Calculated properties

Within PBE, Al substituting for Sn in ScSnSe2I in I-4m2 (1 in 5) (remark: doubtful) is found to have a substitution energy E_sub of 0.1 eV.
Within SevenNet-l3i5 (machine-learned potential), a fluorine-on-oxygen substitution (F_O) (site 3 of 5) in silicon(IV) oxide in C2 (1 of 16 replaced) is found to have a substitution energy E_sub of 2.2 eV.
An aluminum-on-tin substitution (Al_Sn) in zincblende tin monocarbide (1 of 16 replaced) was studied in PBE+D3(BJ) (remark: doubtful: it includes the strain energy of another functional's geometry), where its substitution energy E_sub equals -0.6 eV.
Within r²SCAN, a vanadium-on-titanium substitution (site 1 of 2) in Ti3W3C5 in Cm (1 of 9 replaced) (remark: doubtful: it includes the strain energy of another functional's geometry) is found to have a substitution energy E_sub of 1.2 eV.
Within PET-OMAD-S (machine-learned potential), a zinc-on-indium substitution (Zn_In) in A15 Nb3In (1 of 8 replaced) is found to have a substitution energy E_sub of 0.1 eV.
An arsenic-on-phosphorus substitution (As_P) in lithium hexafluorophosphate in R-3 (biaxially strained by +3% in the ordered crystal's own (0001) plane, 1 out of 4) was studied in LDA (remark: doubtful: it includes the strain energy of another functional's geometry), where its substitution energy E_sub equals 3.3 eV.
Within PBE+D3(BJ), P substituting for S (next to 3 Ta) in MoTaS2Se2 in P3m1 (1 in 8) is found to have a substitution energy E_sub of 2.0 eV.
Within TPSS, a tellurium-on-antimony substitution (Te_Sb) in KCdSb in P4/nmm (1 of 8 replaced) (remark: doubtful: it includes the strain energy of another functional's geometry) is found to have a substitution energy E_sub of -0.6 eV.